## Pb2Cs2F3Br3 [Pmm2, #25]
DFT-PBEsol results
hole effective mass (harmonic mean over directions): 0.885 m_0